First-principles data

Formula & Symmetry & Case & Method & Remark & Result \\
\hline
reaction Pt(PF3)2* → Pt(PF3)* + PF3* on Si-terminated PtSi(011) (axes b < a < c) precovered with 10.1 Si per nm² & - & surface cell area 1.58 nm² & harmonic transition-state theory on r²SCAN+rVV10//rev-vdW-DF2 & the same calculation in rev-vdW-DF2 missed its lab check on clean surfaces' barriers & decadic logarithm of the forward rate coefficient in s⁻¹ at 200 °C 6.1; decadic logarithm of the forward rate coefficient in s⁻¹ at 300 °C 7.4; decadic logarithm of the forward rate coefficient in s⁻¹ at 400 °C 8.3; log10 of the reverse rate constant in s⁻¹ at 300 °C, per site at unit coverages 9.4 \\
unpassivated Ge(111)-2×2 surface with germanium adatoms & - & reaction H2S(g) → SH* + H* (dissociative adsorption; SH goes to the Ge adatom and H to the Ge rest atom) at an adatom and the nearest rest atom (bare Ge and bare Ge), 1.66 nm² surface cell & r²SCAN+rVV10 & not checked against measurements & E$_{ads}$ before reaction (negative = bound) -0.31 eV; E$_{rxn}$ (product vs. separated reactants) -1.17 eV \\
zinc blende InP & F$\bar{4}$3m, cubic & C atom occupying a P lattice site complexed with a vacant P site (CP–VP), charge +2, atom: C with 4 In at 2.17 to 2.27 Å, part of the defect & r²SCAN ΔSCF & such values missed their lab check; one k-point can split like atoms by about 0.3 eV & C 1s BE shift referenced to the carbon-on-phosphorus defect with charge -1 0.82 eV; initial-state contribution to the C 1s core-level shift relative to substitutional C on the P site in charge state -1 0.83 eV; final-state component of the C 1s CLS (vs. C_P with q = -1) -0.01 eV \\
zinc-blende BP & F-43m & La on B's site, charge +1, 1 unpaired electron, La relaxed off the site, no free-carrier scattering, 1e20 defects/cm³ & r²SCAN + T-matrix and Boltzmann transport & this method missed its lab check on dopants that give free carriers; leaves out scattering by the defect's spin or reorientation; rough, as its electronic state depends on the k-points; rough, as an atom is too loosely held to be harmonic & lattice thermal conductivity reduction at 300 K 80 %; additional thermal resistivity at 300 K 8.5 m K/kW \\
ZnI* → Zn* + I* on Mo(110) & - & - & r²SCAN+rVV10//rev-vdW-DF2 & the same calculation in rev-vdW-DF2 missed its lab check; a bond is so stretched that an adsorbate may be little more than its pieces & energy barrier for the surface reaction from the adsorbed initial state 0.03 eV \\
β-N$_4$Si$_3$ & - & Si antisite on the N site complexed with the H interstitial ($\mathrm{Si_{N}}$–$\mathrm{H_{i}}$), N site with 3 Si ligands, mean bond length 1.74 Å, net spin moment 0 μB when the charge is 0 and 1 μB when it is -1 & HISS & one charge is never the lowest (negative U) & mass-weighted lattice relaxation ΔQ between the 0 and -1 charge states 3.28 amu^½ Å; max. atomic displacement, 0/-1 1.14 Å \\
monoclinic HfO$_2$ & - & S atom occupying an O lattice site complexed with a Ti atom occupying a Hf lattice site (SO–TiHf), lowest-energy configuration for each charge state & HSE06 hybrid DFT & the supercell may bias an open shell's anisotropy; not checked against measurements & formation energy relative to the unstrained crystal at -1.5% hydrostatic volume strain, charge -1, Fermi energy at the valence band edge 128 meV; formation energy relative to the unstrained crystal at +1.5% hydrostatic volume strain, charge -1, Fermi energy at the valence band edge -135 meV; change in defect formation energy at -2% biaxial strain in the (001) plane for charge state -1, with the Fermi level at the VBM 439 meV; change in defect formation energy at +2% biaxial strain in the (001) plane for charge state -1, with the Fermi level at the VBM -413 meV; ΔE^f (q = -1, E$_F$ = E$_v$, σ ∥ [100], ε = -1%) 55 meV; ΔE^f (q = -1, E$_F$ = E$_v$, σ ∥ [100], ε = +1%) -58 meV \\
CH$_2$NCCH adsorbed on Al/Cu-terminated θ-CuAl$_2$ (101) slab & - & - & RPBE//rev-vdW-DF2 & the same calculation in rev-vdW-DF2 missed its lab check & adsorbate binding energy (negative = attractive) -1.64 eV; formation energy E$_f$ with respect to gaseous CH$_4$, NH$_3$ and H$_2$ 5.83 eV \\
zinc blende SeZn & - & Se antisite on the Zn site (SeZn), M$_{tot}$ = 0 μ_B at q = 0, M$_{tot}$ = 1 μ_B at q = -1 & r²SCAN + one-dimensional multiphonon theory with HSE06 coupling & a lower electronic state was found; one vibration describes it poorly; such values missed their lab check badly, and real capture can be far faster & electron capture cross section by direct multiphonon emission at 300 K for the defect in charge state 0 1.3e-16 cm² \\
amorphous In-Ga-Zn-O (In:Ga:Zn = 1:4:1) & - & O atom (bonded to 3 Ga; 3.19 Å from the defect) at an O vacancy holding one H (charge +1; as H on metal; the missing O was bonded to 1 In, 1 Ga and 1 Zn; nearest metals Ga at 1.9 Å, In at 2.2 Å, Zn at 2.2 Å, Ga at 3.4 Å and Ga at 3.6 Å) & LAK on r²SCAN geometries & such values missed their lab check; a learned potential made the glass & C_Q(¹⁷O) 5.70 MHz \\
MgO & Fm-3m & B on Mg's site next to Ti on Mg's site, charge +3, Cs symmetry, local vibrational mode: the 3rd highest of 4, mostly of atoms other than the defect's B & RPBE at r²SCAN's lattice & its lab check passed, but had no case like this & harmonic wavenumber 844 cm⁻¹ \\
amorphous form of In$_2$O$_3$ & - & In atom (bonded to 6 O at 2.07 to 2.43 Å), pristine, quenched model 6 & r²SCAN with semicore states & such values missed their lab check, which had only other elements; a learned potential made the glass & ¹¹⁵In NQCC (C_Q) -361 MHz \\
amorphous GeO2 & - & one HF molecule, at one cell's lowest site, centred 2.4 Å from the nearest atom of the undisturbed glass, closest contact H to O 1.45 Å, at rest & r²SCAN+rVV10 & a learned potential made the glass & atoms-in-molecules (AIM) net molecular charge -0.02 e; guest molecule bond length 1.001 Å; Δr$_{max}$ of the host atoms 0.35 Å; strain energy E$_{strain}$ of the host glass 0.44 eV \\
a free-standing (001) film of 6 cation layers cut from polar orthorhombic (Pca21) ZrO2 & - & polar axis c, 1×2 cell, with 2 × (OH⁻ added on the positive face and H⁺ added on the negative face), doped with 2 In for Zr and 1 O vacancy per 53 Å² cell, dopants in the outermost cation layer at the polarization's positive face & PBEsol on r²SCAN+rVV10 geometries & not checked against measurements; includes a lasting rearrangement of the host; sensitive to the arrangement of H & doping-induced shift of the vacuum level at the positive polar face relative to that at the negative polar face 0.69 eV \\
initially bare NiSi(010) surface (Pnma, shortest axis b) at an adsorbed N coverage of 7.1 nm⁻² & - & 1.13 nm² surface cell & r²SCAN+rVV10 & a rebuilt layer, which a real surface needn't reach; the starting surface has a lower form & initial-state mean Bader charge of the surface silicon atoms that go on to bond 2 added N 0.29 e; mean atoms-in-molecules (AIM) Bader charge after the modification for surface Si having 2 added N in its coordination shell 1.98 e; mean interatomic distance prior to modification along the retained back-bonds to Ni and Si neighbours, for surface Si later bound to 2 newly introduced N 2.334 Å; mean interatomic distance along the retained back-bonds between surface Si bound to 2 newly introduced N and its Ni and Si neighbours, following modification 2.444 Å \\
F-covered AlN(0001) (3 F per 4 topmost Al) & - & Al atom (bonded to 2 C and Cl, and to F of the surface) of intact adsorbed AlMe2Cl, adsorbate coverage of 1.00 per nm² & r²SCAN ΔSCF on r²SCAN+rVV10 geometries & not checked against measurements; the slab has an unscreened polarization field; at best metastable, as a reacted form is lower; a bond of the surface opens & Al 2p3/2 core-level shift with respect to Al bound to 2 C and Cl in gaseous dimethylaluminum chloride 0.71 eV; initial-state Al 2p3/2 core-level binding-energy shift (reference: Al bonded to 2 C and Cl in gaseous AlMe2Cl) 1.90 eV; ΔE$_{FS}$ for Al 2p3/2 relative to Al bonded to 2 C and Cl in gaseous AlMe2Cl -1.19 eV \\
the reaction Ni(CH2CHCH2)Cp(g) + 88/5 O3(g) → Ni(s) + 8 CO2(g) + 17/5 H2(g) + 88/5 O2(g) + 8/5 H2O(g) & - & - & ωB97M-V with measured sublimation enthalpies & this method missed its lab check & 298 K reaction enthalpy -72.15 eV \\
adsorbate-free Rh(111) & - & band of the Rh-H stretch of RhH bonded to 9 Rh and Si (one mode per cell) at the reacting site before the step SiH2Cl* → SiH2* + Cl* (earlier: SiH2Cl2 dissociates at its bond to Cl), cell area 1.0 nm² & r²SCAN+rVV10 & - & avg. bond length (stretching bonds) 1.602 Å; Cartesian interatomic force constant along the bond 11.9 eV/Å² \\
reaction TiCpCl3* → TiCpCl2* + Cl* on Si-terminated C54-TiSi2(111) precovered with 17.6 Ti per nm² & - & surface cell area 1.36 nm² & r²SCAN+rVV10//rev-vdW-DF2 & the same calculation in rev-vdW-DF2 missed its lab check on clean surfaces' barriers; it binds differently on the clean surface & E$_{TS}$(covered) − E$_{TS}$(clean), both relative to the gas phase -4.40 eV \\
Mo(PF$_3$)$_5$ adsorbate on the mixed molybdenum/nitrogen termination of beta-Mo$_2$N(001) & - & - & rev-vdW-DF2 & some starts fell apart, so it may be short-lived & net atoms-in-molecules (AIM) charge of the adsorbate -1.10 e; work-function difference between the surface with and without the adsorbate, one adsorbate per 1.62 nm² 0.63 eV; wavenumber of the stiffest harmonic adsorbate mode 863 cm⁻¹ \\
aqueous conversion of [Co(C4H5O6)(H2O)4]²⁺ (octahedral, singlet, ligand bound by 1 alcohol OH and 1 carboxyl O, protonated at alcohol O, carboxyl O and coordinated alcohol O) to [Co(C4H5O6)(H2O)5]²⁺ (octahedral, singlet, ligand bound by 1 carboxyl O, protonated at alcohol O ×2 and carboxyl O) & - & balanced by liquid water; ligand, in any protonation state: L-tartrate & LC-ωPBE-D3(BJ)/SMD//B3LYP-D4 with no outer waters & not checked against measurements & standard Gibbs free energy change at 25 °C 21.8 kJ/mol \\
Zn(C$_2$H$_5$)$_2$(ads) → Zn(C$_2$H$_5$)(ads) + C$_2$H$_5$(ads) on W(110) & - & - & harmonic transition-state theory on r²SCAN+rVV10//rev-vdW-DF2 & the same calculation in rev-vdW-DF2 missed its lab check on barriers; it probably has a faster way to split & decadic logarithm of the forward rate coefficient in s⁻¹ at 200 °C 11.8; decadic logarithm of the forward rate coefficient in s⁻¹ at 300 °C 11.9; decadic logarithm of the forward rate coefficient in s⁻¹ at 400 °C 12.0; log10 of the reverse rate constant in s⁻¹ at 300 °C, per site at unit coverages 3.8; log10 of the fraction of gas-phase collisions with the surface that lead to reaction at 300 °C 0.0 \\
monoclinic ZrO$_2$($\bar{1}$11) hydroxylated to 4.5 bridged OH groups/nm² & - & surface O atom (bonded to H and Zr; accepting an H bond from N; 0.4 Å above the adsorbate-free surface's top heavy atom) beside intact adsorbed (3-aminopropyl)triethoxysilane, adsorbate coverage of 0.75 per nm² & HSE06 ΔSCF on r²SCAN+rVV10 geometries & its lab check passed, but had no case like this; a bond of the surface opens & O 1s core ionization energy (relative to the vacuum level of the surface with no adsorbate, calibrated using one experimental peak) 535.42 eV; XPS chemical shift of O 1s from the substrate component 0.79 eV \\
amorphous indium-gallium oxide (1:2 In:Ga) & - & O atom (bonded to 1 In and 2 Ga; 2.74 Å from the defect) at an O vacancy holding one H (charge -1; as H on metal; the missing O was bonded to 3 Ga; nearest metals Ga at 1.9 Å, Ga at 2.2 Å, Ga at 2.5 Å, Ga at 2.5 Å and Ga at 2.9 Å) & r2SCAN meta-GGA & such values missed their lab check; a learned potential made the glass; metals trap two of the electrons, and in HSE06 such forms are almost never as stable as charge +1; includes a lasting rearrangement of the glass & C_Q(¹⁷O) 5.25 MHz; quadrupolar asymmetry 0.66 \\
decomposition of adsorbed Ta(CH$_3$) to adsorbed Ta(CH$_2$) and adsorbed H on the nitrogen-terminated (10$\bar{1}$1) face of ε-TaN & - & - & harmonic transition-state theory on RPBE//rev-vdW-DF2 & - & decadic logarithm of the forward rate coefficient in s⁻¹ at 200 °C 4.8; decadic logarithm of the forward rate coefficient in s⁻¹ at 300 °C 5.9; decadic logarithm of the forward rate coefficient in s⁻¹ at 400 °C 6.7; log10 of the reverse rate constant in s⁻¹ at 300 °C, per site at unit coverages 4.7 \\
clean (2×2) adatom-reconstructed Si(111) surface, with rest atoms, after uptake of 10.4 F atoms/nm² & - & reaction HF(g) → F(surface) + 1/2 H2(g), 1.53 nm² surface cell & rev-vdW-DF2//r²SCAN+rVV10 & r2SCAN+rVV10 missed its lab check on metals; a rebuilt layer, which a real surface needn't reach & avg. reaction energy, zero to current coverage -1.73 eV \\
isolated Ni atom adsorbed at the B-type ledge of Pd(111) (triangular microfacet geometry) & - & - & transition-state theory on RPBE with PBEsol's prefactor & the same calculation in r2SCAN+rVV10 missed its lab check on barriers; the slab's magnetism may be an artefact; only a scale, as the barrier is under 3 kT & terrace site-to-site jump frequency per path at 400 °C 2.3e+11 s⁻¹ \\
vacancy-compensated Be-doped Pca2₁ ZrO$_2$, Be on 3.12% of cation sites and vacancies on 1.56% of O sites & - & epitaxially strained to the (111) plane of the polar phase at +2% biaxial strain, in its own lowest-energy orientation, single Zr$_{31}$BeO$_{63}$ SQS & DFT-LDA & not checked against measurements & short lattice constant of the pseudocubic cell 5.049 Å; intermediate axis length of the pseudocubic unit cell 5.073 Å; maximum pseudocubic lattice parameter 5.250 Å \\
clean GaAs(110) & - & reaction CBr4(g) → CBr3* + Br* (dissociative adsorption; CBr3 goes to the As atom and Br to the Ga atom) at two top atoms that face each other across a trough (bare Ga and bare As), 1.35 nm² cell & HSE06-D3(BJ)//r²SCAN+rVV10 & r2SCAN+rVV10 missed its lab check on barriers; a spin crossing wasn't calculated; its electronic state is in doubt & E$_a$ (relative to the adsorbed state) 0.61 eV; transition-state energy relative to the separated reactants -0.25 eV; backward reaction barrier 1.80 eV; overall barrier height, largest energy difference between any state and a later, higher one 0.61 eV \\
amorphous indium-gallium oxide (1:5 In:Ga) & - & O atom (bonded to 3 Ga; 2.52 Å from the defect) at an O vacancy with one H 3.0 Å away (charge -1; as H on metal; the missing O was bonded to 3 Ga; the metals nearest to the vacant site are Ga at 1.4 Å, Ga at 1.7 Å, Ga at 2.2 Å, Ga at 3.5 Å and Ga at 3.5 Å) & r2SCAN meta-GGA & not checked against measurements; a learned potential made the glass; metals trap two of the electrons, and in HSE06 such forms are almost never as stable as charge +1; includes a lasting rearrangement of the glass; without the cell's charged background, about 0.2 eV higher per unit of positive charge; with the core hole its sign may differ & initial-state O 1s core-level binding energy shift relative to the O average in the defect-free film 0.60 eV; O 1s binding energy shift without final-state effects, relative to the same atom in the absence of the defect -0.08 eV \\
the first transition state in the aqueous cleavage of the Si-O bond of Si(OH)2F-OSi(OH)3 (a cluster model of SiO2) by H3PO4 & - & 2 further explicit waters, etchant at 1 mol/L, associative path; at this point: Si-O forms & B3LYP-D4/C-PCM & - & interatomic distance r(Si-O) for the bond to the departing group 1.630 Å; magnitude of the unstable-mode frequency 112 cm⁻¹; forming Si–O bond distance 2.184 Å; forming bond–leaving group bond angle 85 deg \\
H interstitial in amorphous Sn-Zn-O (Sn:Zn = 1:2) & - & 154-atom model no. 4, E$_F$ = E$_{CBM}$, chemical potential from ½H$_2$ & r2SCAN meta-GGA & a learned potential made the glass; not checked against measurements & formation energy of the most favorable site in the +1 charge state -1.28 eV; energy of formation at the most favourable site (charge -1, only the hydride included at -1) 0.96 eV \\